crystal  space group  theory  mean atomic volume [A^3/atom]
AlIr3YB  No. 194  BEEF-vdW  15.6
BaSrCa2Zr2Ti2O12  R3m  DFT (PBEsol)  13.0
Hf2CSe  R3m  DFT (PBEsol)  15.4
Ga4Sc2La  No. 71  PET-MAD-S 1.6 (machine-learned potential)  21.7
CuAu4  No. 139  EAM (force field)  15.7
ordered InP0.375Sb0.625  No. 8  N12  30.8
Ag2BeI4  No. 121  HSE06 hybrid DFT  36.3
Ir5V  No. 65  MACE-MPA-0 (machine-learned potential)  14.3